Simulation summary

crystal, case, functional, remark, layer-averaged reaction energy per molecule [eV], reaction energy for re-adsorption of the most weakly bound molecule [eV]
a-HfO2 (6.7 OH/nm²), "full inhibitor layer of 2,2,6,6-tetramethyl-3,5-heptanedione (enol) (bound by Hthd + OH* → C11H19O2* + H2O), A = 1.19 nm², θ = 1.7 molecules nm⁻²", optB88-vdW//r2SCAN+rVV10, r2SCAN+rVV10 missed its lab check on layers' densities and losses; one patch of a glass that a learned potential made, -1.02, -1.06